Computed values

When the gas-phase dissociative electron attachment e⁻ + InMe2(NiPr2) → InMe2⁻ + NiPr2 is calculated with r²SCAN-D4//ωB97X-D3(BJ) (remark: not checked against measurements), the thermodynamic threshold energy at 0 K is 1.21 eV.
We ran CCSD(T)//ωB97X-D3(BJ) on the gas-phase ion-pair formation e⁻ + H3PO3 → HOPHO⁺ + OH⁻ + e⁻ (parent molecule: phosphonic acid) (remark: not checked against measurements) and found that its thermodynamic threshold energy at 0 K is 11.56 eV.
When the gas-phase dissociative electron attachment e⁻ + TeMe(SiH3) → TeMe + SiH3⁻ is calculated with r²SCAN-D4//ωB97X-D3(BJ) (remark: not checked against measurements), the thermodynamic threshold energy at 0 K is 1.20 eV.
We ran r²SCAN-D4//ωB97X-D3(BJ) on the electron-induced heterolytic cleavage InFI2 → InFI⁺ + I⁻ in the gas phase (remark: not checked against measurements) and found that its thermodynamic threshold energy at 0 K is 7.64 eV.
When the gas-phase ion-pair formation e⁻ + SFBr → SBr⁺ + F⁻ + e⁻ is calculated with ωB97M-V//ωB97X-D3(BJ) (remark: not checked against measurements), the thermodynamic threshold energy at 0 K is 9.55 eV.
We ran r²SCAN-D4//ωB97X-D3(BJ) on the gas-phase dissociative ionization e⁻ + MoO2Cl(NEt2) → MoO2Cl⁺ + NEt2 + 2 e⁻ (remark: not checked against measurements) and found that its thermodynamic threshold energy at 0 K is 12.85 eV.
We ran PBE0-D3(BJ)//ωB97X-D3(BJ) on the gas-phase dissociative electron attachment e⁻ + ZrF4(OMe2) → ZrF3(OMe2)⁻ + F (remark: not checked against measurements) and found that its thermodynamic threshold energy at 0 K is 6.26 eV.
When the gas-phase dissociative ionization e⁻ + CHF2CF2CH2F → CHF2CFCH2F⁺ + F + 2 e⁻ (parent molecule: 1,1,2,2,3-pentafluoropropane) is calculated with r²SCAN-D4//ωB97X-D3(BJ), the thermodynamic threshold energy at 0 K is 13.59 eV.
When electron-impact ion-pair formation from gas-phase Ni(CO)2(N2) producing Ni(CO)2⁻ and N2⁺ is calculated with B2GP-PLYP-D3(BJ)//ωB97X-D3(BJ) (remark: not checked against measurements; the double hybrid and the other functionals disagree; spin-contaminated), the thermodynamic threshold energy at 0 K is 17.78 eV.
When the gas-phase dissociative electron attachment e⁻ + RuCpEt(CO)2 → RuEt(CO)2⁻ + Cp is calculated with B2GP-PLYP-D3(BJ)//ωB97X-D3(BJ) (remark: not checked against measurements), the thermodynamic threshold energy at 0 K is 1.98 eV.
When the gas-phase dissociative electron attachment e⁻ + Rh(EtCp)(cod) → Rh(cod)⁻ + EtCp (cod: 1,5-cyclooctadiene) is calculated with B2GP-PLYP-D3(BJ)//ωB97X-D3(BJ) (remark: not checked against measurements; a ground state's spin is unsure), the thermodynamic threshold energy at 0 K is 4.05 eV.
When the gas-phase dissociative electron attachment e⁻ + IrO2H2 → IrO2H + H⁻ is calculated with ωB97M-V//ωB97X-D3(BJ) (remark: not checked against measurements), the thermodynamic threshold energy at 0 K is 1.08 eV.
We ran CCSD(T)//ωB97X-D3(BJ) on the gas-phase EI fragmentation pathway B(SiH3)3 + e⁻ → [B(SiH3)2]⁺ + SiH3 + 2e⁻ (remark: not checked against measurements) and found that its thermodynamic threshold energy at 0 K is 10.69 eV.
When gas-phase negative ion formation via e⁻ + ReO2Br → ReOBr⁻ + O is calculated with CCSD(T)//ωB97X-D3(BJ) (remark: not checked against measurements; some of this molecule's thresholds have a large triples correction), the thermodynamic threshold energy at 0 K is 4.63 eV.
When dissociative ionization of gas-phase CH4 by electron impact to give CH3⁺ + H + 2e⁻ is calculated with CCSD(T)//ωB97X-D3(BJ), the thermodynamic threshold energy at 0 K is 14.24 eV.
When the gas-phase dissociative electron attachment e⁻ + MoBr(CO) → Mo(CO) + Br⁻ is calculated with r²SCAN-D4//ωB97X-D3(BJ) (remark: not checked against measurements), the thermodynamic threshold energy at 0 K is 0.89 eV.
We ran B2GP-PLYP-D3(BJ)//ωB97X-D3(BJ) on the gas-phase dissociative electron attachment e⁻ + Ir(NH2) → Ir + NH2⁻ (remark: not checked against measurements) and found that its thermodynamic threshold energy at 0 K is 2.46 eV.
When the gas-phase dissociative ionization e⁻ + TiCpCl3 → TiCl3⁺ + Cp + 2 e⁻ is calculated with B2GP-PLYP-D3(BJ)//ωB97X-D3(BJ) (remark: not checked against measurements), the thermodynamic threshold energy at 0 K is 12.28 eV.
We ran CCSD(T)//ωB97X-D3(BJ) on the electron-induced loss of a singly charged bromine cation from gas-phase HfOBr2 leaving neutral HfOBr and 2 free electrons (remark: not checked against measurements) and found that its thermodynamic threshold energy at 0 K is 16.00 eV.
We ran PBE0-D3(BJ)//ωB97X-D3(BJ) on the gas-phase dissociative electron attachment e⁻ + Fe(CO)3(CNMe) → Fe(CO)3 + CNMe⁻ (as loosely held pieces) (CNMe: methyl isocyanide) (remark: not checked against measurements; a ground state's spin is unsure) and found that its thermodynamic threshold energy at 0 K is 1.96 eV.
When the gas-phase dissociative ionization e⁻ + SiMeCl3 → SiCl3 + CH3⁺ + 2 e⁻ is calculated with PBE0-D3(BJ)//ωB97X-D3(BJ) (remark: not checked against measurements), the thermodynamic threshold energy at 0 K is 13.85 eV.
We ran PBE0-D3(BJ)//ωB97X-D3(BJ) on the gas-phase dissociative ionization e⁻ + Ru(C2H4)(CO)2 → Ru(CO)2⁺ + C2H4 + 2 e⁻ (remark: not checked against measurements) and found that its thermodynamic threshold energy at 0 K is 9.11 eV.
We ran r²SCAN-D4//ωB97X-D3(BJ) on the gas-phase dissociative ionization e⁻ + Rh(hfac)(CO)2 → Rh(hfac)(CO)⁺ + CO + 2 e⁻ (hfac: hexafluoroacetylacetonato) (remark: not checked against measurements) and found that its thermodynamic threshold energy at 0 K is 10.88 eV.
When the gas-phase ion-pair formation e⁻ + GaMe3(C2H4) → GaMe2(C2H4)⁺ + CH3⁻ + e⁻ is calculated with CCSD(T)//ωB97X-D3(BJ) (remark: not checked against measurements), the thermodynamic threshold energy at 0 K is 8.64 eV.